DFT results

NaAcOsO6 in P312 was studied in r2SCAN, where its actinium 6d occupation number per atom equals 0.9, its normalized first moment of the occupied Ac 6d projected density of states about the VBM equals -2.57 eV, its actinium 5f occupation number per atom equals 0.4, its normalized first moment of the occupied Ac 5f projected density of states about the VBM equals -1.92 eV, its osmium 5d occupation number per atom equals 4.5 and its normalized first moment of the occupied Os 5d projected density of states about the VBM equals -5.40 eV.
HfCo6Zn5 in Cmmm was studied in r2SCAN, where its atomic volume equals 12.6 A^3/atom.
CaCu9Ge4 in I4/mcm was studied in r2SCAN, where its L* (CIELAB colour) equals 85, its CIE a* equals -2, its b* equals 8 and its chroma (C*ab) equals 8.
Within r2SCAN+rVV10, Ag5Si2Te7 in C2 is found to have a Fermi-level DOS including spin-orbit effects of 0.40 per eV per atom.
Within r2SCAN, CuCr5S8 in F-43m is found to have a Cu-3d N(EF) per eV per Cu atom of 0.13, a Cr-3d N(EF) per eV per Cr atom of 0.53 and a S-3p N(EF) per eV per S atom of 0.22.
Ruddlesden-Popper Sr4Fe3O10 was studied in r2SCAN+U, where its magnetization equals 0.68 T and its spin polarisation at the Fermi level equals 100 %.
Rb2KCrI6 in R-3 was studied in r2SCAN+U+rVV10, where its onset of opposite-spin states below the top of the valence band equals 0.07 eV and its CBM offset between the two spin channels equals 1.88 eV.
Ca3Si8P14 in P21/c was studied in r2SCAN, where its G equals 38.4 GPa, its Young's modulus equals 93.4 GPa, its Poisson's coefficient ν equals 0.21, its mass density equals 2.51 g cm⁻³, its bulk modulus B equals 53.8 GPa and its universal anisotropy factor AU equals 0.48.
Sr3Si4 in Immm was studied in r2SCAN, where its imaginary dielectric function ε2 (interband only) at 3 eV equals 12 and its imaginary dielectric function ε2 (interband only) at 5 eV equals 8.1.
Within r2SCAN, RhTi2S4 in C2/m is found to have a magnetic moment of 0.00 μB per atom.
Within r2SCAN, La3Ir2 in P-3m1 is found to have a NN La–Ir separation of 2.85 Å.
Within r2SCAN, TiZn2Si in P4/mmm is found to have a plasma frequency ωp of 5.22 eV, a √⟨v_F²⟩ of 7.56 ×10⁵ m/s, a λ × ρ0 of 14.6 ×10⁻¹⁶ Ω m², a minimum plasma frequency of 4.47 eV, a largest principal plasma frequency of 5.56 eV and a resistivity scaling figure of merit ρλ for the best axis of 13.1 ×10⁻¹⁶ Ω m².